Calculated properties

Task: estimate the derived from AMSET without the carriers' screening of phonons (r2SCAN's bands fitted to HSE06's, with spin-orbit coupling), and from the phonons' Boltzmann equation (r2SCAN) result for Ag2MgSiSe3S (space group Cm).
Answer: figure of merit zT at 600 K and optimal electron doping, with κl scaled from its 300 K value 0.476

Task: estimate the r2SCAN result for CaHf3N4 (space group Pm-3m).
Answer: modulus of elasticity in shear 179 GPa and Young's modulus E 432 GPa

Q: What does r2SCAN's bands fitted to HSE06's (with spin-orbit coupling) give for BiAlCdTe (space group Pca2_1) (temperature: 300, bands: hse06, carriers: electrons, doping: 19)?
A: The electronic band gap used (HSE06 hybrid functional, spin-orbit effects included) is 0.45 eV.

Task: estimate the r2SCAN result for CdAg2SiS4 (space group Pc) (carriers: holes, per-atom: 0.1).
Answer: r2SCAN superconducting transition temperature at a doping of 0.1 holes per atom 3.1 K, anisotropic Tc at a doping of 0.1 holes per atom (r2SCAN) 3.4 K, r2SCAN electron-phonon coupling constant λ at a doping of 0.1 holes per atom 0.74 and logarithmic average phonon frequency ω_log at 0.1 holes per atom in r2SCAN 8.1 meV

Q: What does r2SCAN give for Y2CdN (space group Cmcm)?
A: The total magnetic moment per atom is 0.00 μB/atom.

Q: What does r2SCAN give for a (111)-oriented surface of PtIrB (space group Fdd2)?
A: The surface energy γ is 1.90 J/m^2.

Q: What does r2SCAN give for Al3Co4Fe (space group P4/mmm)?
A: The formation energy is -0.45 eV atom⁻¹.

Task: estimate the r2SCAN+rVV10 result for a (100)-oriented surface of Be2ZnS3 (space group Fdd2).
Answer: surface energy γ 0.77 J/m^2

Q: What does r2SCAN give for c-BN?
A: The density is 3.50 g cm⁻³, the energy above the lowest-energy combination of other phases is 59 meV per atom and the E_coh is 6.81 eV atom⁻¹.
Measurements on it find a density of 3.47 g/cm³ (cubic, 298 K) and a cohesive energy of 6.7 eV per atom (zincblende).

Task: estimate the r2SCAN+rVV10, from the optical spectrum result for SnSc2O2 (space group I4/mmm).
Answer: intraband plasma frequency 5.43 eV

Task: estimate the r2SCAN result for a (001)-oriented surface of CuRhNd (space group Pnma).
Answer: surface energy γ 1.34 J/m^2

Q: What does G0W0@r2SCAN, with spin-orbit coupling where it matters, at 300 K give for SnTiO4 (space group Cmm2)?
A: The G0W0 electron density-of-states effective mass is 0.71 m₀.

Q: What does GW (G0W0@HSE06) give for In2CdGeN4 (space group I-42m) (start: HSE06)?
A: The computed energy gap is 1.47 eV.

Q: What does r2SCAN give for the (211) surface of FeCo4Ni4 (space group I4/mmm)?
A: The surface energy γ is 2.56 J/m^2.

Task: estimate the r2SCAN result for Zr4AgIn3 (space group I4/mmm).
Answer: imaginary part of the interband dielectric function averaged over 800–2500 nm 30.6, mean absorption cross section per unit volume of a small sphere in water at wavelengths from 700 to 1350 nm 6.9 μm² per μm³ and mean absorption cross section per unit volume of a small sphere in water at wavelengths from 400 to 700 nm 16.0 μm² per μm³

Q: What does r2SCAN give for MgZr3Co8 (space group R3m)?
A: The formation energy is -0.19 eV atom⁻¹.

Task: estimate the r2SCAN result for Hg2SnGeP4 (space group I-4).
Answer: maximum directional lattice thermal conductivity at 300 K from the Boltzmann transport equation with r2SCAN 2.00 W/(m K)

Q: What does Boltzmann equation in r2SCAN give for GaLaTeO6 (space group P312) (temperature: 300)?
A: The r²SCAN-calculated mean κph at 300 K is 7.56 W/(m K), the r2SCAN BTE phonon thermal conductivity κph in the direction of poorest heat conduction at 300 K is 6.90 W/(m K), the r2SCAN Boltzmann-transport lattice thermal conductivity anisotropy (highest/lowest direction) at 300 K is 1.14, the mean ratio of phonon line width to phonon frequency at 300 K (DFT-BTE, r2SCAN) is 1.47 % and the fraction of the phonon thermal conductivity carried by interband tunneling at 300 K (r2SCAN BTE) is 2.95 %.

Q: What does r2SCAN+rVV10 give for a (31-1)-oriented surface of Sn2Zn2Sb3P (space group C2)?
A: The surface energy γ is 0.63 J/m^2.

Q: What does r2SCAN+U give for alpha-NaFeO2 (space group R-3m)?
A: The bulk modulus B0 is 128 GPa.

Task: estimate the G0W0@r2SCAN (with r2SCAN's spin-orbit coupling added) result for AlGa2N3 (space group Imm2).
Answer: computed direct bandgap Eg,dir (G0W0 with SOC) 4.16 eV and computed minimum direct gap minus fundamental gap from G0W0 with spin-orbit coupling 0.00 eV

Task: estimate the Boltzmann equation in the hybrid HSE06 result for MnFeGaO4 (space group Imma).
Answer: HSE06 BTE fraction of phonon thermal conductivity arising from intermode tunneling at 300 K 3.25 % and mean fractional phonon linewidth ⟨Γ/ω⟩ at T = 300 K from HSE06 2.4 %

Task: estimate the r2SCAN's bands fitted to HSE06's (with spin-orbit coupling) result for Li3N (space group P63/mmc).
Answer: electronic band gap used (HSE06 hybrid functional, spin-orbit effects included) 2.30 eV

Task: estimate the derived from AMSET without the carriers' screening of phonons (r2SCAN's bands fitted to HSE06's, with spin-orbit coupling), and from the phonons' Boltzmann equation (r2SCAN) result for Bi7Cs3Se12 (space group Cm).
Answer: figure of merit zT at 600 K and optimal electron doping, with κl scaled from its 300 K value 0.378